DFT-PBE run on CoPd intermetallic in #166, (11-20) surface plane, 4.0 Å film finished: surface formation energy = 1.76 J/m^2
optB88-vdW run on W3Mo2 in Fmmm finished: electronic DOS in a window of about ±0.2 eV centered on the Fermi energy = 0.554 states/eV per atom
SevenNet-l3i5 (machine-learned potential) run on t-ZrO₂, point defect Bi_Zr, 1 in 8 finished: ΔE_sub = 7.34 eV
PW91 run on ordered Ga₀.₅Al₀.₅As₀.₂₅P₀.₇₅ in #42 finished: excess enthalpy over a mechanical mixture of P-4m2 GaAlAs₂ and P-4m2 GaAlP₂ = 4.074 meV/atom
DFT-PBEsol run on ordered Cd₀.₅Hg₀.₅Te in #115, point defect Hgᵢ⁰, 32-atom cell finished: largest displacement of a host atom = 0.182 Å
DFT-PBEsol run on ordered Mg₀.₅Zn₀.₅Te in #156 finished: computed electronic band gap = 1.27 eV
DFT-PBE run on HfSSe in #187 (remark: doubtful: the average over energy may be far from the value at the Fermi level itself, and can even change the other way) finished: electronic DOS in a window of about ±0.4 eV centered on the Fermi energy = 0.229 states/eV per atom
HSE06@PBE run on TlBS3 in P21/c, (010) surface, 17.6 Å film finished: VBM depth below vacuum = 5.34 eV